Q: What does r2SCAN on HSE06 geometries give for substitutional Zn on the Sn site adjacent to substitutional Sb on the Sn site in cassiterite (tin dioxide) (charge +1, spin 1, about C1 symmetry, nucleus: Sn with 6 O at 2.02 to 2.17 Å, 4.92 Å from the atom with the most spin) (remark: the isotropic part lacks core polarization)?
A: The isotropic ¹¹⁹Sn hyperfine coupling constant A_iso is 88.7 MHz and the ¹¹⁹Sn dipolar hyperfine coupling T (A∥ = a_iso + 2T) is 2.79 MHz.